Crystal	Space group	Method	Volume-normalized absorption cross section of a small nanosphere in water (400–700 nm) [μm²/μm³]	Volume-normalized absorption cross section of a small nanosphere in water (700–1350 nm) [μm²/μm³]
rhombohedral Al₇Ag₂Ca₂Sr	R3̄m, No. 166	r²SCAN	17	5.1
tetragonal SnPd₅Y	P4/mmm, No. 123	r²SCAN	15	3.6
trigonal AgCe₂O₂S₂	P3̄m1, No. 164	r²SCAN	8.8	0.46
tetragonal NiFe₄Ti₅	P4/mmm, No. 123	r²SCAN	9.5	4.9
NaNbB4	P6/mmm	r²SCAN	13	3.8
orthorhombic GaPd₆Mg	Cmmm, No. 65	r²SCAN	19	5.1
Cu6AuGe	P-6m2	r²SCAN	18	2.3
BaNiRhAs2	I-4m2	r²SCAN	21	12
orthorhombic Ir₂Ni₃La	Cmmm, No. 65	r²SCAN	13	3.4
tetragonal Ga₄PdIr₃Ca₂	P4̄m2, No. 115	r²SCAN	18	4.9
orthorhombic RhV₂Ta	Ama2, No. 40	r²SCAN	11	2.6
YMgRh4Sb2	R-3m	r²SCAN	19	6.7
tetragonal RhRu₂Y₃	P4/mmm, No. 123	r²SCAN	20	7.9
monoclinic CuPd₄Nb	C2/m, No. 12	r²SCAN	8.7	3.4
rhombohedral AlZn₂AuY₄	R3̄m, No. 166	r²SCAN	16	6.7
TlCrBr2F	P4/mmm	r2SCAN+U+rVV10	4.1	0.62